Computed values

Task: estimate the LAK ΔSCF on r2SCAN geometries result for an O atom (neighbours Ga at 1.84 Å (which has 4 O), Ga at 1.91 Å (5 O), Zn at 2.09 Å (4 O), In at 2.65 Å (6 O); 2.54 Å from the defect) at interstitial H (charge -1; as H on metal; nearest metals Zn at 1.8 Å, Zn at 2.0 Å, Ga at 2.0 Å, Ga at 2.8 Å and Zn at 3.1 Å) in amorphous InGaZnO4 cooled from the melt at 3 K/ps (remark: not checked against measurements; a learned potential made the glass; usually not the lowest form at this charge; without the cell's charged background, about 0.2 eV higher per unit of positive charge).
Answer: ΔBE(O 1s) relative to the O mean in the defect-free film -0.53 eV